bare monoclinic HfO2(001), surface Hf atom (bonded to 4 O, and to O of the adsorbate; 0.8 Å below the adsorbate-free surface's top heavy atom) beside intact adsorbed HCOOH, coverage 0.95 per nm²
functional: HSE06 ΔSCF on r2SCAN+rVV10 geometries
remark: its lab check passed, but had no case like this; the surface is metastable, as it has a lower form; its calibration, in a metal, may not carry over; at best metastable, as a reacted form is lower; a bond of the surface opens; less sure for a transition metal in a compound
Hf 4f7/2 core-level binding energy (CLBE, from the surface's pre-adsorption vacuum level, aligned to one measured peak): 21.95 eV